Computed values

| Formula | Symmetry | System | Functional | Remark | Result |
|---|---|---|---|---|---|
| trigonal yttrium oxyfluoride | - | boron interstitial defect | r2SCAN meta-GGA | the spin is unsure; a lower state may be missing | local moment on the B atom (charge 0, in its PAW sphere) 0.30 μB; local moment on the B atom (charge -1, in its PAW sphere) 0.38 μB; local moment on the B atom (charge -2, in its PAW sphere) 0.23 μB |
| tungsten(VI) oxide (WO₃) | P2₁/c | boron interstitial defect | r2SCAN meta-GGA | the spin is unsure; a lower state may be missing; this charge state isn't settled | local moment on the B atom (charge +2, in its PAW sphere) 0.00 μB |